First-principles data

a Ga dangling bond back-bonded to three N atoms near the interface of SiO2 on the polar faces of Al0.25Ga0.75N (0.6 Å into the Al0.25Ga0.75N from interface 1, the metal face, (0001), of Al0.25Ga0.75N against SiO2, total charge 0, reaction: Ga• + HF → Ga-F + H) was studied in HSE (remark: one path at one site in one model; the released atom ends up bonded, not free; an end point may not be fully relaxed; not checked against measurements), where its energy of the separated products relative to the separated reactants equals -0.21 eV.

Within r²SCAN+rVV10, a Si dangling bond (backed by three Si, a centre of the Pb family) near the interface of Si2N2O on Si(001) (0.8 Å into the Si from interface 1, total charge 0, reaction: Si• + H2 → Si-H + H) (remark: one path at one site in one model; the released atom ends up bonded, not free; an end point may not be fully relaxed; the same calculation in HSE06 missed its lab check) is found to have an energy of the separated products relative to the separated reactants of 1.39 eV.

Within HISS, a Ga dangling bond (backed by two As and one O) near the interface of Al2O3 on cation-terminated In0.5Ga0.5As(001) (0.5 Å into the In0.5Ga0.5As from interface 2, the lower cation-terminated (001) face of In0.5Ga0.5As against Al2O3, total charge 0, reaction: among the atoms of Ga• + HF, a step that breaks In-As, In-F, Al-O and O-H and forms Ga-F, In-H and Al-F) (remark: one path at one site in one model; not checked against measurements) is found to have an energy of the separated products relative to the separated reactants of 0.36 eV.